First-principles data

Crystal  Space group  Method  √⟨u²⟩ per Cartesian component for Gd at 0 K [Å]  √⟨u²⟩ per Cartesian component for Cd at 0 K [Å]  √⟨u²⟩ per Cartesian component for Al at 0 K [Å]  √⟨u²⟩ per Cartesian component for S at 0 K [Å]
hexagonal AlCdGd3S7  P6_3  r2SCAN  0.037  0.041  0.051  0.052